Computed values

We ran TM on the (11-20) facet of strontium ruthenium oxide SrRu2O6 (P-31m, no. 162) (10.5 Å slab) (remark: doubtful: it includes the strain energy of another functional's geometry) and found that its specific surface energy is 0.78 J m-2. We ran r²SCAN on a Sc_Li center (site 1 of 2) in hexagonal LiO (sublattice concentration 1/16) and found that its energy of substitution is -3.79 eV. We ran HSE on a C_i^{0} center in Sr2MgIn7 intermetallic (P-4m2, no. 115) (vs. pure elements, 30 atoms/cell) (remark: doubtful: it includes the strain energy of another functional's geometry) and found that its formation energy is 3.62 eV. We ran rVV10 on the gold bismuth fluoride AuBi2F12 (P-1, no. 2) and found that its lowest Γ-point phonon frequency excluding acoustic modes (imaginary reported as negative) is 35.99 cm⁻¹.